Calculated properties

HSE06 hybrid DFT run on Be2SiO4 (beryllium silicate) (R-3) (remark: of the electrons alone, at long wavelengths) finished: refractive index = 1.65, birefringence = 0.0156 [experiment: refractive index = 1.654 (phenacite, at 589 nm, single listed index), size of the birefringence = 0.016 (phenakite, single crystal, at 589 nm)]
HSE06 hybrid DFT run on CuSm2BaO5 (Pnma), geometry optimized with r2SCAN (remark: on the structure from r²SCAN, of the electrons alone, at long wavelengths) finished: refractive index = 2.08, birefringence = 0.0643
GGA-PBEsol run on zinc-blende gallium phosphide (remark: of the electrons alone, at long wavelengths) finished: refractive index = 3.26, birefringence = 0.000 [experiment: refractive index = 3.31]
HSEsol run on zinc-blende copper(I) bromide (remark: of the electrons alone, at long wavelengths) finished: refractive index = 2.09, birefringence = 0.000 [experiment: refractive index = 2.12 (printed as n_e)]
r²SCAN+D3 run on orthorhombic iodine (remark: of the electrons alone, at long wavelengths) finished: refractive index = 3.19, birefringence = 2.52 [experiment: refractive index = 3.34 (at 1800 nm)]
HSE06 hybrid DFT run on scheelite calcium tungstate, geometry optimized with r2SCAN (remark: on the structure from r²SCAN, of the electrons alone, at long wavelengths) finished: refractive index = 1.86, birefringence = 0.0110 [experiment: refractive index = 1.92 (scheelite, at 589 nm, mean index), size of the birefringence = 0.016 (scheelite, single crystal, at 589 nm)]
PBE0 run on hardystonite (ZnCa2Si2O7) (remark: of the electrons alone, at long wavelengths) finished: refractive index = 1.66, birefringence = 0.00845 [experiment: refractive index = 1.66 (hardystonite, at 589 nm, along c)]
r²SCAN0 run on K2Mo2O7 (potassium dimolybdate) (P-1) (remark: of the electrons alone, at long wavelengths) finished: refractive index = 1.71, birefringence = 0.177
PBE+D3 run on CsCl-type TlBr (Pm-3m) (remark: D3 may have made this false; of the electrons alone, at long wavelengths) finished: refractive index = 2.36, birefringence = 0.000 [experiment: refractive index = 2.302 (long-wavelength limit, n infinity)]
r²SCAN+D3 run on rhombohedral boron carbide (remark: of the electrons alone, at long wavelengths) finished: refractive index = 2.80, birefringence = 0.280 [experiment: refractive index = 3.19 (at 18500 nm)]
r²SCAN+D3 run on monoclinic lanthanum dititanate (remark: of the electrons alone, at long wavelengths) finished: refractive index = 2.28, birefringence = 0.108
PBE+D3 run on α-KNO3 (Pnma) (remark: of the electrons alone, at long wavelengths) finished: refractive index = 1.45, birefringence = 0.172 [experiment: refractive index = 1.335 (at 589 nm, lower of two listed indices), size of the birefringence = 0.172 (niter, single crystal, at 589 nm)]